First-principles data

According to rev-vdW-DF2, RuF5 adsorbed on Al-terminated RuAl(100) precovered with 4.7 C2H5 per nm² (1.07 nm² cell) (remark: the layer rearranges into a higher form than its reference, and a lower one may exist; it may split as it lands) has a minimum adsorbate–surface Ru–Al distance of 2.72 Å, a minimum Ru(ads)-Ru(surf) bond distance of 3.05 Å, a minimum adsorbate–surface F–Al distance of 1.77 Å and a longest Ru-F bond length in the adsorbate of 2.09 Å.